crystal, case, theory, minimum Ir(ads)-Ir(surf) bond distance [angstrom], shortest C–Ir bond length between adsorbate and surface [angstrom], max. C-C bond length (adsorbate) [angstrom], max. Ir-C bond length (adsorbate) [angstrom], internal C-O bond length of the adsorbate [angstrom]
Ir(EtCp)(CO)2 adsorbed on Ir(111) precovered with 5.6 CO per nm², 1.61 nm² of surface per periodic cell, rev-vdW-DF2, 2.61, 1.97, 1.52, 2.32, 1.19